DFT results

PtPd2NiSi4 (Pm), -2.4% biaxial strain in the (001) plane
functional: PBE
longest Si bond length in the first coordination shell: 2.800 angstrom
strain along the (001) plane normal: 2.518 %